1. gas-phase oxidative addition Pt(CH3)2(cod) + HCl → PtH(CH3)2(cod)Cl, cod: 1,5-cyclooctadiene: ωB97M-V//ωB97X-D3(BJ) (remark: this method missed its lab check on activation energies) 298 K activation enthalpy for the singlet channel measured from the separated-reactant asymptote 100.9 kJ mol⁻¹
2. gas-phase reaction H2O + SiH(NH2)3 → H2 + Si(OH)(NH2)3, second reactant: a molecular model of a hydride on nitride; surface modeled: silicon nitride: CCSD(T)//ωB97X-D3(BJ) (remark: not checked against measurements) 298 K activation enthalpy for the singlet channel measured from the separated-reactant asymptote 125.8 kJ mol⁻¹
3. gas-phase reaction Se(NEtMe)2 → Se(NHMe)(NEtMe) + C2H4: r²SCAN-D4//PBE0-D3(BJ) (remark: not checked against measurements) one-step activation enthalpy at 298 K 241.9 kJ mol⁻¹
4. the gas-phase reaction AlH2(Me-amd) → AlH2(CH3) + CH3NCNCH3, Me-amd: N,N'-dimethylacetamidinate: CCSD(T)//PBE0-D3(BJ) (remark: the same calculation in ωB97M-V missed its lab check on main-group barriers; the saddle lies below the separated products; a bond opens before this saddle, over an unknown barrier) ΔH‡(298 K), single step 255.5 kJ mol⁻¹
5. gas-phase reaction Ru(EtCp)(dmpd) + H2 → Ru(EtCp)H + Hdmpd, dmpd: 2,4-dimethylpentadienyl: CCSD(T)//PBE0-D3(BJ) (remark: not checked against measurements; the saddle lies below the separated products; oxidative addition wasn't searched) single-step enthalpy of the transition state relative to separated reactants at 298 K 201.0 kJ mol⁻¹
6. the gas-phase reaction Sn(NEt2)2 → Sn(NHEt)(NEt2) + C2H4: ωB97M-V//PBE0-D3(BJ) (remark: not checked against measurements) one-step activation enthalpy at 298 K 255.0 kJ mol⁻¹, ΔG^‡ for one step at 298 K, 1 bar 256 kJ mol⁻¹, ΔG^‡ for one step at 500 K, 1 bar 256 kJ mol⁻¹, ΔG^‡ for one step at 700 K, 1 bar 255 kJ mol⁻¹
7. gas-phase reaction GeI4 + H2O → GeI3(OH) + HI: CCSD(T)//PBE0-D3(BJ) (remark: not checked against measurements; the barrier from the reactants' complex may be much higher) single-step enthalpy of the transition state relative to separated reactants at 298 K 108.3 kJ mol⁻¹
8. the gas-phase reaction MoI4 + NH3 → MoI3(NH2) + HI: ωB97M-V//PBE0-D3(BJ) (remark: not checked against measurements; the barrier from the reactants' complex may be much higher) single-step enthalpy of the transition state relative to separated reactants at 298 K 74.8 kJ mol⁻¹, activation Gibbs energy ΔG‡ at 298 K and 1 bar for a single step, with separated reactants as the zero of energy 112 kJ mol⁻¹, activation Gibbs energy ΔG‡ at 500 K and 1 bar for a single step, with separated reactants as the zero of energy 139 kJ mol⁻¹, activation Gibbs energy ΔG‡ at 700 K and 1 bar for a single step, with separated reactants as the zero of energy 165 kJ mol⁻¹
9. gas-phase reaction Si(vinyl)(NMe2)3 → SiH(NMe2)3 + C2H2: ωB97M-V//PBE0-D3(BJ) (remark: not checked against measurements) one-step activation enthalpy at 298 K 365.1 kJ mol⁻¹, ΔG^‡ for one step at 298 K, 1 bar 363 kJ mol⁻¹, ΔG^‡ for one step at 500 K, 1 bar 362 kJ mol⁻¹, ΔG^‡ for one step at 700 K, 1 bar 361 kJ mol⁻¹
10. gas-phase ligand exchange WH2Cp2 + Al(CH3)3 → WH(CH3)Cp2 + AlH(CH3)2: PBE0-D3(BJ)//ωB97X-D3(BJ) (remark: not checked against measurements) 298 K activation enthalpy for the singlet channel measured from the separated-reactant asymptote 143.8 kJ mol⁻¹
11. gas-phase reaction Ni(acac)2 + HF → NiF(acac) + Hacac, acac: acetylacetonato: ωB97M-V//PBE0-D3(BJ) (remark: not checked against measurements; the saddle lies below the separated products; unsure, as CCSD(T) disagrees; spin-contaminated; a ground state's spin is unsure; the products need a change of spin; the barrier from the reactants' complex may be much higher) single-step enthalpy of the transition state relative to separated reactants at 298 K 32.4 kJ mol⁻¹, activation Gibbs energy ΔG‡ at 298 K and 1 bar for a single step, with separated reactants as the zero of energy 70 kJ mol⁻¹, activation Gibbs energy ΔG‡ at 500 K and 1 bar for a single step, with separated reactants as the zero of energy 97 kJ mol⁻¹, activation Gibbs energy ΔG‡ at 700 K and 1 bar for a single step, with separated reactants as the zero of energy 124 kJ mol⁻¹
12. gas-phase reaction GaF3 + H2O → GaF2(OH) + HF: r²SCAN-D4//PBE0-D3(BJ) (remark: not checked against measurements; the saddle lies below the separated products; the reactants first form a complex; the barrier from the reactants' complex may be much higher) single-step enthalpy of the transition state relative to separated reactants at 298 K -43.9 kJ mol⁻¹
13. gas-phase reaction HfCpCl3 + SiF(OH)(OSiH3)2 → Hf(OSiF(OSiH3)2)Cl3 + CpH, second reactant: a molecular model of a silanol beside a fluoride; surface modeled: silica: ωB97M-V//ωB97X-D3(BJ) (remark: not checked against measurements; another of the model's groups binds in the highest saddle, which may lie too low) 298 K activation enthalpy for the singlet channel measured from the separated-reactant asymptote 52.5 kJ mol⁻¹
14. the gas-phase ligand exchange MoH2Cp2 + BCl3 → MoHCp2Cl + BHCl2: r²SCAN-D4//ωB97X-D3(BJ) (remark: not checked against measurements) 298 K activation enthalpy for the singlet channel measured from the separated-reactant asymptote 36.8 kJ mol⁻¹
15. the gas-phase reaction Ru(C2H5)Cp(CO) + SiH3OH → RuH(OSiH3)(C2H5)Cp(CO), second reactant: a molecular model of a lone silanol, in its smallest model; surface modeled: silica: ωB97M-V//ωB97X-D3(BJ) (remark: not checked against measurements) 298 K activation enthalpy for the singlet channel measured from the separated-reactant asymptote 81.7 kJ mol⁻¹
16. bimolecular oxidative-addition reaction between RhCl(CO)(g) and HCl(g) producing RhHCl2(CO)(g): PW6B95-D3(BJ)//ωB97X-D3(BJ) (remark: the same calculation in ωB97M-V missed its lab check on activation energies) activation enthalpy ΔH‡ at 298 K for the triplet pathway from isolated reactants 41.4 kJ mol⁻¹